DFT results

tetragonal NbScGe (space group P4/nmm, No. 129), (001) slab by DFT (r2SCAN) (remark: on (001), next to Sc) => barrier to splitting adsorbed CH4 in r2SCAN 1.12 eV, barrier to splitting gaseous CH4 in r2SCAN 0.935 eV, energy of CH4's fragments side by side in r2SCAN 0.07 eV, transition-state energy for splitting CH4 in r2SCAN 0.94 eV
triclinic Zn15Ge17As8P24 (space group P1, No. 1), without spin polarization by r2SCANh => energy of formation -0.2 eV per atom